Compound & Symmetry & Case & Functional & Remark & Isotropic ¹¹B hyperfine coupling a [MHz] & Axial ¹¹B hyperfine coupling b (A∥ = a + 2b) [MHz] \\
\hline
BN & F-43m & Mg on B's site next to a vacancy of N, charge +1, spin 1/2, about C3v symmetry, nucleus: B with 4 N at 1.55 to 1.57 Å, 2.58 Å from the atom with the most spin, mean of 3 alike & HSE06 hybrid DFT & in a test radical the isotropic part was over 25% off the all-electron value & 3.30 & 0.73 \\